Computed values

formula  space group  functional  shear modulus μ [GPa]  Young's modulus E [GPa]
CoNi2Zn  P4/mmm  r²SCAN  87  226
Zr16TlPbC8Te6  Amm2  GGA-PBEsol  88  219
Rh4Pd3  R-3m  GGA-PBEsol  108  284
LiZn2AlO4  Pmn21  r2SCAN+rVV10  50  132
Cu2SiSe3  Cc  r2SCAN+rVV10  32  83
Mg3Sc2Al8Te8S10  R-3m  r²SCAN  14  35
Cs6Rb3Al3H4F14  Immm  r²SCAN  17  45
scheelite LuLF  -  r²SCAN  36  95
Ti5S8  C2/m  r²SCAN  53  127
KLiFe2Si4O12  C2/m  r2SCAN+U  34  89
W2B3  Cmcm  r²SCAN  168  434
Rb3CuZn2Mo4O16  I-42d  r²SCAN  14  36
Mn2Si3O(PO4)6  R-3  r2SCAN+U  64  151
aluminium phosphide (AlP)  P4/nmm  r2SCAN+rVV10  25  60
Zr3C2Bi2  R-3m  r²SCAN  34  86
LaPd7  P63/mmc  r²SCAN  38  105
Nd28C2O41  P-1  r²SCAN  44  118
La4Cu2O  I4/mmm  r²SCAN  22  60
KNaBiS2  P-1  r2SCAN+rVV10  8  22
OsIr2  P-3m1  r2SCAN+rVV10  262  646
GeNb2Mo2S8  P21/c  r2SCAN+rVV10  48  117
AlTa2N3  P63/mmc  r²SCAN  252  604
CoNiGaSnGe  P3m1  r²SCAN  47  127
Ti5Au4  C2/m  r²SCAN  41  113
ZrTi2N  Cmmm  r²SCAN  96  238
Co3SnBi  Pnma  r2SCAN+rVV10  56  146
LaMoO4  P21/c  r2SCAN+U  53  139
Mg3Ni2  P4132  r²SCAN  35  91
InRh3Te2S3  P212121  r2SCAN+rVV10  69  175
Ba2Nb5O9  P4/mmm  r²SCAN  115  289
Fe5Co2Pd5  P4/mmm  r²SCAN  72  191
LaCuZn4  P-6m2  r²SCAN  42  110